First-principles data

Formula  Symmetry  System  Functional  Remark  Result
TiPt2Se6  P-3m1  at 8 GPa  LDA (VWN)  -  density of states N(E) averaged over approximately E_F ± 0.2 eV 0.294 states/eV per atom
BaIn2Te4  P4/nbm  -  DFT (PBEsol)  -  formation energy -0.75 eV atom⁻¹
Al₂As₃In₅P₄  No. 160  +1.6% equibiaxial strain in (0001)  PET-OMAD-S+D3(BJ) (machine-learned potential)  -  average volume per atom 24.8 Å^3/atom
CH4  C2/c  at 6 GPa  CHGNet 0.3.0+D3(BJ) (machine-learned potential)  without LO-TO splitting  highest Γ-point phonon frequency 2945 1/cm
AgAlSnS4  I-4  +1.6% biaxial strain in the (001) plane  DFT (r2SCAN)  -  static dielectric constant 8.4
Au₂Cu₉Pt  No. 164  -  BLYP  -  calculated E_gap 0.00 eV
Br₆CdInRb  No. 149  lattice parameters set to RbCdInCl₆ values  DFT (PBEsol)  -  min. optical phonon freq. at Γ (imag. as negative) 22.76 1/cm; ⟨ε_∞⟩ 3.642; mean long-wavelength refractive index 1.908; birefringence Δn (n_e − n_o) -0.132
Ir₂PdSi₂  No. 127  lattice parameters set to Co₂PdSi₂ values  DFT (PBEsol)  -  density of states N(E) averaged over approximately E_F ± 0.2 eV 0.274 states/eV per atom